| formula | symmetry | method | result |
|---|---|---|---|
| Sn2SbCl7 | C2/c, monoclinic | r2SCAN+rVV10 | electrons per atom (filled shells, Sn 5s) 1.9; band centre from the valence band top (filled shells, Sn 5s) -4.08 eV; electrons per atom (filled shells, Sn 5p) 1.4; electrons per atom (filled shells, Sb 5s) 1.9; band centre from the valence band top (filled shells, Sb 5s) -7.43 eV; electrons per atom (filled shells, Sb 5p) 2.0 |
| Sc2RhGa5 | I4/mmm, tetragonal | DFT (r2SCAN) | electrons per atom (filled shells, Ga 4p) 2.1; band centre from the Fermi level (filled shells, Ga 4p) -3.69 eV |
| LiPr4Ge4 | Pnma, orthorhombic | DFT (r2SCAN) | electrons per atom (filled shells, Pr 5d) 2.1; band centre from the Fermi level (filled shells, Pr 5d) -2.02 eV; electrons per atom (filled shells, Ge 4s) 1.4; band centre from the Fermi level (filled shells, Ge 4s) -8.19 eV; electrons per atom (filled shells, Ge 4p) 3.0; band centre from the Fermi level (filled shells, Ge 4p) -2.04 eV |
| Ba4Sb2F | I4/mmm, tetragonal | r2SCAN+rVV10 | electrons per atom (filled shells, F 2p) 5.6; band centre from the Fermi level (filled shells, F 2p) -8.43 eV |